{"formula": "SnPtS4", "sg": "P2/m, monoclinic", "xc": "GGA-PBEsol", "directionally averaged hole effective mass (harmonic mean) [m_e]": 0.467}
{"formula": "Cd6Zn4S6Te3Se", "sg": "P1", "xc": "GGA-PBEsol", "remark": "doubtful", "directionally averaged hole effective mass (harmonic mean) [m_e]": 0.213}
{"formula": "Sb2Se3", "sg": "Pnma, orthorhombic", "case": "2D form, number of layers: 2", "xc": "PBE+D3(BJ)", "directionally averaged hole effective mass (harmonic mean) [m_e]": 0.781}
{"formula": "Na6AuCuO4", "sg": "Cmmm, orthorhombic", "xc": "GGA-PBE", "remark": "doubtful", "directionally averaged hole effective mass (harmonic mean) [m_e]": 6.743}
{"formula": "CdMgZnO3", "sg": "Cm, monoclinic", "xc": "RPBE", "remark": "doubtful", "directionally averaged hole effective mass (harmonic mean) [m_e]": 0.807}
{"formula": "Si3Ge3N8", "sg": "C2, monoclinic", "xc": "GGA-PBE", "remark": "doubtful", "directionally averaged hole effective mass (harmonic mean) [m_e]": 1.388}
{"formula": "NaLiMg2V2O8", "sg": "Amm2, orthorhombic", "xc": "rSCAN", "remark": "doubtful", "directionally averaged hole effective mass (harmonic mean) [m_e]": 2.529}
{"formula": "3R-MoS2", "sg": "R3m", "case": "sheet, 2 layers", "xc": "r²SCAN", "directionally averaged hole effective mass (harmonic mean) [m_e]": 0.931}
{"formula": "SnSiO4", "sg": "C2221, orthorhombic", "xc": "r²SCAN", "remark": "doubtful", "directionally averaged hole effective mass (harmonic mean) [m_e]": 3.881}
{"formula": "Li2CuAgGa4S8", "sg": "Amm2, orthorhombic", "xc": "GGA-PBEsol", "remark": "doubtful", "directionally averaged hole effective mass (harmonic mean) [m_e]": 0.736}
{"formula": "In3TeSeS", "sg": "Cm, monoclinic", "case": "2D form, number of layers: 2", "xc": "PBE+D3(BJ)", "remark": "doubtful", "directionally averaged hole effective mass (harmonic mean) [m_e]": 3.609}
{"formula": "Bi2Te3", "sg": "R-3m", "xc": "r²SCAN+rVV10", "directionally averaged hole effective mass (harmonic mean) [m_e]": 0.166, "measured": "hole mass = 0.2 m_e (300 K)"}